First-principles data

wurtzite AlN [P63mc], Pt on Al's site
functional: DD-RSH-CAM
remark: spin-orbit coupling matters here, and is left out; less sure for a partly filled d or f shell
charge-state transition level (3+/2+) referenced to the VBM: 0.37 eV
charge-state transition level (3+/2+) under the CBM: 6.03 eV
charge-state transition level (2+/+) referenced to the VBM: 1.03 eV
charge-state transition level (2+/+) under the CBM: 5.37 eV
charge-state transition level (+/0) referenced to the VBM: 2.00 eV
charge-state transition level (+/0) under the CBM: 4.39 eV

HCN* dissociation to CH* + N* on the (110) face of the γ phase of TiAl, Al-terminated
functional: harmonic transition-state theory on RPBE//rev-vdW-DF2
lg(k_fwd/s⁻¹) at 200 °C: 7.2
lg(k_fwd/s⁻¹) at 300 °C: 8.3
lg(k_fwd/s⁻¹) at 400 °C: 9.1
log10 of the reverse rate constant in s⁻¹ at 300 °C, per site at unit coverages: -2.3
log10 γ at 300 °C, γ = reaction probability per gas-surface collision: 0.0

isolated neutral Co–Xe atom pair, for the lowest-energy unrestricted determinant found
functional: scalar-relativistic r2SCAN
expectation value of S² at a separation of 0.3 Å: 0.76
expectation value of S² at a separation of 0.35 Å: 0.75
expectation value of S² at a separation of 0.4 Å: 0.75
expectation value of S² at a separation of 0.45 Å: 0.76
expectation value of S² at a separation of 0.5 Å: 0.76
expectation value of S² at a separation of 0.6 Å: 0.76

amorphous mixed oxide of indium, gallium and zinc in the atomic proportions 1:2:1, O atom (bonded to 1 In, 1 Ga and 1 Zn; to 2 In, 1 Ga and 1 Zn without the defect; 2.85 Å from the defect) at an O vacancy holding one H (charge +1; as H on metal; the missing O was bonded to 1 In, 1 Ga and 1 Zn; nearest metals Ga at 1.7 Å, Zn at 1.9 Å, In at 2.9 Å, Zn at 3.5 Å and Ga at 3.5 Å)
functional: LAK on r2SCAN geometries
remark: such values missed their lab check; a learned potential made the glass; includes a lasting rearrangement of the glass
electric quadrupole coupling constant C_Q of the O-17 nucleus: 2.71 MHz

TMS-functionalized α-cristobalite SiO₂(101) with 2.4 O-TMS and 2.4 OH per nm², C atom (bonded to 2 H, C and Al; C-C 1.53 Å, C-Al 1.98 Å) of intact adsorbed AlEt3, 0.61 nm⁻² coverage
functional: PBEsol ΔSCF on r2SCAN+rVV10 geometries
remark: not checked against measurements; one of several forms of this termination
ΔBE(C 1s) vs. C bonded to 2 H, C and Al in AlEt3(g): -1.50 eV

Mn at the Σ11 (113)[1-10] symmetric tilt grain boundary in fcc Cu, substituting for Cu, 1.18 solute atoms per nm²
functional: DFT-LDA
Mn dopant magnetic moment: 3.53 μ_B

1.5×10²¹ cm⁻³ N-doped Si₃Ge (P-4m2 host, Ge-site dopant fraction 12.5%), ordered alloy, periodic array of neutral dopants, at the undoped r2SCAN lattice, site symmetry m, no spin-orbit coupling
functional: r2SCAN meta-GGA
remark: not checked against measurements; another form is close in energy, and other methods may prefer it
host-core-aligned shift of the valence band maximum (VBM) with doping: -0.101 eV
remaining spectral weight at the top of the valence band: 75 %
atom-projected weight of N at the valence band edge EV: 3.6 %
minority-spin VBM minus majority-spin VBM: -0.019 eV

CH3OH adsorbed on Mo/N-terminated β-Mo2N(001)
functional: rev-vdW-DF2
remark: this method missed its lab check on binding energies
adsorption free energy in the harmonic approximation at 200 °C and 10 Pa: 0.21 eV
adsorption free energy in the harmonic approximation at 300 °C and 10 Pa: 0.45 eV
adsorption free energy in the harmonic approximation at 400 °C and 10 Pa: 0.68 eV

rhombohedral ZrCo₃B₂ [R3̄m], r2SCAN-optimized geometry
functional: r2SCAN + Boltzmann transport with a constant mean free path
remark: this method missed its lab check; the bands' parts of the mean Hall coefficient nearly cancel, so unequal scattering could change even its sign; so anisotropic that a polycrystal's value can lie far from the mean
apparent carrier concentration from the magnitude of the mean Hall coefficient at 295 K: 4.82 ×10²² cm⁻³
Hall mobility per nm of mean free path at 295 K: 0.749 cm² V⁻¹ s⁻¹

bare TiN(100), reaction [C5H7O2]* + Ru(EtCp)(dmpd) → dmpd* + [C5H7O2]Ru(EtCp)* (Ru(EtCp)(dmpd) = (2,4-dimethylpentadienyl)(ethylcyclopentadienyl)ruthenium) at a full inhibitor layer of acetylacetone (enol) (bound by Hacac → C5H7O2* + ½ H2; 3.4 per nm²), less one molecule per cell,, 1.78 nm² cell
functional: optB88-vdW//r2SCAN+rVV10
remark: not checked against measurements; a structure isn't fully relaxed; from a constrained structure, not a true saddle; its electronic state is in doubt
activation barrier from the adsorbed state: 5.28 eV

clean Si(001)-(2×1) with one P atom in the nearest equivalent top-layer site not bonded to the reaction site, reaction PH3(g) → PH2* + H* (dissociative adsorption) at the two atoms of one dimer (bare Si and bare Si), in-plane supercell area 2.36 nm²
functional: transition-state theory on r2SCAN+rVV10
remark: this method missed its lab check on barriers
log rate (base 10, s⁻¹ per free site) with the gas at 1 Torr as the initial state, at 1000 °C: 4.5

gas-phase dissociative ionization e⁻ + GaH(NMe2)2 → GaH(NMe2)⁺ + NMe2 + 2 e⁻
functional: PBE0-D3(BJ)//ωB97X-D3(BJ)
remark: not checked against measurements
0 K thermochemical limit for the reaction: 9.62 eV

freestanding HfO₂ membrane with (201) faces and 7 cation layers, derived from the antipolar orthorhombic Pbca polymorph, clean slab, indexed to a 10.0 × 5.2 × 5.0 Å bulk cell
functional: LDA on r2SCAN+rVV10 geometries
remark: not checked against measurements
surface energy per unit area (mean of both faces): 1.8 J/m2
energy with respect to the bulk monoclinic (P21/c) phase: 635.4 meV per cation
bulk energy difference ΔE, parent phase minus monoclinic (P21/c) phase: 28.9 meV per cation
absolute value of the vacuum-level discontinuity across the film: 0.01 eV

gas-phase reaction HfCp(OtBu)3 → HfCp(OtBu)2 + OtBu
functional: a collision-limit estimate on ωB97M-V//PBE0-D3(BJ)
remark: not checked against measurements
maximum possible log10 k∞ at 200 °C, k∞ in s⁻¹: -32.5
maximum possible log10 k∞ at 300 °C, k∞ in s⁻¹: -23.3
maximum possible log10 k∞ at 400 °C, k∞ in s⁻¹: -16.8

reaction 10/13 Al3Ta(s) + Ta(CH3)3Cl2(g) → 0.4103 Al4C3(s) + 23/13 TaC(s) + 1/3 [AlCl3]2(g) + 9/2 H2(g)
functional: r2SCAN+rVV10//rev-vdW-DF2
remark: this method missed its lab check, putting depositions too far uphill
ΔE_rxn (electronic): -1.92 eV
reaction free energy at 200 °C with each gas at 1 bar: -4.50 eV
reaction free energy at 300 °C with each gas at 1 bar: -4.87 eV
reaction free energy at 400 °C with each gas at 1 bar: -5.25 eV

cubic PtAl [P2₁3], unsupported Ø 1.5 nm nanowire with [110] axial orientation, made, 84 atoms per unit cell, composition Al₄₂Pt₄₂
functional: r2SCAN meta-GGA
remark: magnetic here, unlike the bulk, perhaps spuriously
average relaxation-induced bond strain with respect to the ideal as-cut geometry: -0.9 %
maximum internuclear distance across the wire: 13.9 Å

dissociation of adsorbed cyclo[CH₂CH₂CH₂CH₂CH] into cyclo[CH₂CH₂CH₂CHCH]* and H* on Co/Si-terminated CoSi₂(110)
functional: RPBE//rev-vdW-DF2
ETS − EIS, with the adsorbed reactant as initial state: 0.66 eV

the reaction Ru(cymene)(chd)* → Ru(cyclo[CH2CHCHCHCHCH])(cymene)* + H* on Ru(0001) precovered with 5.0 H per nm², 1.59 nm² cell, chd: 1,3-cyclohexadiene, cymene: p-cymene
functional: harmonic transition-state theory on RPBE//rev-vdW-DF2
remark: the search may have missed a lower arrangement of the layer; any barrier to entering the layer is left out; may be too fast, as any rise to the separated fragments isn't counted
common logarithm of the reaction probability per surface collision from the gas phase at 300 °C, layer blocking not included: -15.6

diamond cubic Si [Fd-3m], Au on Si's site next to N on Si's site, charge 0, spin 1, about C3v symmetry, nucleus: Si with 4 Si at 2.35 to 2.36 Å, 7.7 Å from the atom with the most spin, mean of 6 alike
functional: HSE06 hybrid DFT
remark: the ground state is unsure; the isotropic part lacks core polarization
²⁹Si A-tensor principal component of least magnitude: -2.75 MHz
²⁹Si hyperfine parameter A2 (principal values ordered by magnitude): -2.86 MHz
largest-magnitude principal component of A(²⁹Si): -5.94 MHz

amorphous Ta₂O₅ with 4.7 OH per 100 Å² of surface, H2O adsorbed on a full inhibitor layer of trimethoxy(propyl)silane (bound by Si(nPr)(OMe)3 + H* → SiC5H13O2* + CH4O; 1.6 per nm²), in-plane cell area 1.27 nm²
functional: HSE06-D3(BJ)//r2SCAN+rVV10
remark: r2SCAN+rVV10 missed its lab check on layers' densities and losses; one patch of a glass that a learned potential made; the slab has a lower form
E_ads of the molecule (negative = bound): -0.52 eV

the gas-phase abstraction MoO2Cl2 + CH3 → MoO2Cl + CH3Cl
functional: CCSD(T)//ωB97X-D3(BJ)
remark: the same calculation in ωB97M-V missed its lab check on activation energies; its basis overbinds saddles with such heavy atoms, so the barrier is probably too low
activation enthalpy at 298 K relative to the separated reactants on the doublet surface: 70.6 kJ/mol

a-InGaZnO₄ at a low density of 4.75 g/cm³, In atom (bonded to 5 O; 3.83 Å from the defect) at an O vacancy holding two H (charge +2; as one H on metal and a hydroxyl; the missing O was bonded to 1 In and 3 Zn; nearest metals Zn at 1.9 Å, In at 1.9 Å, Zn at 2.0 Å, Zn at 3.1 Å and Zn at 3.2 Å)
functional: LAK on r2SCAN geometries
remark: such values missed their lab check, which had only other elements; a learned potential made the glass
C_Q(¹¹⁵In): -95 MHz

hydroxylated α-Al2O3(0001), with 15.3 bridging OH per nm², band of the rock of SiH3 bonded to O (the lower in wavenumber of 2 such; one mode per cell) at the reacting site after the step O-H* + SiH3(NSi2H6) → O-SiH3* + disilazane, 1.4 nm² cell
functional: DFT (PBEsol)
remark: such values missed their lab check in r2SCAN+rVV10; the product may have lower forms
harmonic normal-mode frequency: 713 cm^-1

the gas-phase dissociative ionization e⁻ + VO(NH2)3 → V(NH2)3 + O⁺ + 2 e⁻
functional: r2SCAN-D4//ωB97X-D3(BJ)
remark: not checked against measurements
0 K thermochemical limit for the reaction: 20.50 eV

Al(CH3CH(CH2)CH3)3F adsorbed on Al/Ir-terminated IrAl(110)
functional: r2SCAN+rVV10//rev-vdW-DF2
remark: the same calculation in rev-vdW-DF2 missed its lab check; a bond is so stretched that an adsorbate may be little more than its pieces
ΔEf [Al(s), CH₄(g), HF(g), H₂(g) reference]: 5.27 eV

polar orthorhombic HfO₂ (space group 29) with cation-site Ca at 3.12% and compensating O vacancies on 1.56% of the O sublattice, (111) film, +2% biaxial strain, Hf₃₁CaO₆₃ SQS cell, homogeneous polarization switching with polar and spacer layers interchanged
functional: r2SCAN+rVV10
remark: another path to the same state is lower
V‡ per cation site: 35.47 Å^3
calculated E_gap (at the transition state): 4.3 eV

β-Si3N4(0001) with 6.0 OH and 6.0 NH per nm², etch step (*N)2(*NH)SiF + HF(g) → (*N)2SiF2···*NH2 (HF adding across the Si-N back bond (to *NH)), 1.50 nm² cell
functional: r2SCAN+rVV10
remark: the surface is metastable, as it has a lower form
interatomic distance between the newly bonded Si and F atoms in the product: 1.69 Å
interatomic distance between the newly bonded N and H atoms in the product: 1.03 Å

amorphous ternary oxide containing gallium and zinc in a mole ratio of 5 to 1, Ga atom (with a share of the trapped electrons; neighbours O at 1.86, 1.90 and 1.97 Å; nearest metal Zn at 2.46 Å; 3.35 Å from the defect) at interstitial H (charge -1; as a hydroxyl; nearest metals Ga at 2.3 Å, Zn at 2.8 Å, Ga at 3.0 Å, Ga at 3.1 Å and Ga at 3.1 Å)
functional: r2SCAN meta-GGA
remark: a learned potential made the glass; metals trap two of the electrons, and in HSE06 such forms are almost never as stable as charge +1
increase in s-electron count within the atomic sphere relative to the same atom without the defect: 0.18

product complex of the gas-phase protolysis Pt(MeCp)(CH3)3 + HCOOH → Pt(HCOO)(CH3)3 + MeCpH, singlet; MeCpH: 1-methylcyclopentadiene
functional: PBE0-D3(BJ)//ωB97X-D3(BJ)
remark: not checked against measurements
relative enthalpy ΔH at 298 K (isolated reactants taken as zero): -20.1 kJ/mol

reaction MeCpH* → (MeCp)* + H* on Rh(111), MeCpH: 1-methylcyclopentadiene
functional: rev-vdW-DF2
transition-state C–H bond length for the bond being broken: 1.48 Å
transition-state imaginary-mode wavenumber with immobile slab atoms, sign dropped: 853 cm^-1
net Bader charge of the adsorbate at the transition state: -0.07 e
ZPE correction to Ea,fwd: -0.12 eV

O3≡Si• dangling bond near the SiO₂/Si₀.₇₅Ge₀.₂₅(001) interface, with the Si₀.₇₅Ge₀.₂₅ pseudomorphically strained to Si, 3.6 Å into the amorphous SiO2 from interface 2, total charge 0, reaction: Si-Cl + H2O → Si-OH + HCl
functional: r2SCAN meta-GGA
remark: one path at one site in one model; the reactants have a lower arrangement; not checked against measurements
forward barrier height: 1.14 eV
total-energy change from initial to final state: -0.19 eV

cubic W [Im3̄m], C–vacancy complex, nearest neighbors of C: 5 W
functional: RPBE on rescaled r2SCAN geometries
remark: not checked against measurements
interstitial C–vacancy binding energy without zero-point correction (positive = attractive): 1.98 eV
C–vacancy binding energy (relative to interstitial C, positive for attraction, with r2SCAN ZPE correction): 2.00 eV